First-principles data

* gaseous RuOF4, partial pressure 10 Pa in 100 Pa of N2: r²SCAN-D4//PBE0-D3(BJ) (remark: not checked against measurements) log10 of the fraction of formula units in monomeric form at equilibrium at 100 °C 0.0, log10 of the fraction of formula units in monomeric form at equilibrium at 200 °C 0.0, log10 of the fraction of formula units in monomeric form at equilibrium at 300 °C 0.0, log10 of the fraction of formula units in monomeric form at equilibrium at 400 °C 0.0
* gaseous MoOCl4, partial pressure 10 Pa in 100 Pa of N2: ωB97M-V//PBE0-D3(BJ) (remark: not checked against measurements) log10 of the fraction of formula units in monomeric form at equilibrium at 100 °C 0.0, log10 of the fraction of formula units in monomeric form at equilibrium at 200 °C 0.0, log10 of the fraction of formula units in monomeric form at equilibrium at 300 °C 0.0, log10 of the fraction of formula units in monomeric form at equilibrium at 400 °C 0.0
* gaseous MoO2Br2, partial pressure 10 Pa in 100 Pa of N2: ωB97M(2)//PBE0-D3(BJ) (remark: not checked against measurements) log10 of the fraction of formula units in monomeric form at equilibrium at 100 °C 0.0, log10 of the fraction of formula units in monomeric form at equilibrium at 200 °C 0.0, log10 of the fraction of formula units in monomeric form at equilibrium at 300 °C 0.0, log10 of the fraction of formula units in monomeric form at equilibrium at 400 °C 0.0
* gaseous WOCl4, partial pressure 10 Pa in 100 Pa of N2: ωB97M-V//PBE0-D3(BJ) (remark: not checked against measurements) log10 of the fraction of formula units in monomeric form at equilibrium at 100 °C 0.0, log10 of the fraction of formula units in monomeric form at equilibrium at 200 °C 0.0, log10 of the fraction of formula units in monomeric form at equilibrium at 300 °C 0.0, log10 of the fraction of formula units in monomeric form at equilibrium at 400 °C 0.0